intermetallic FeRh<sub>2</sub>In<sub>3</sub> (space group P4/mmm) was studied in vdW-DF-cx (remark: not the ground state; doubtful: it includes the strain energy of another functional's geometry), where its formation energy equals -0.1 eV per atom.

Y<sub>2</sub>ScInN (yttrium scandium indium nitride) (space group P4/mmm) was studied in PBEsol, where its formation energy equals -1.2 eV per atom.

Within r2SCAN, intermetallic PtAg<sub>4</sub>In (space group P-6m2) (remark: doubtful: it includes the strain energy of another functional's geometry) is found to have a formation energy of 0.0 eV per atom.

Ca1 Cu2 Ge1 Se4 (space group I-4) was studied in optB88-vdW (remark: doubtful: it includes the strain energy of another functional's geometry), where its formation energy equals -0.6 eV per atom.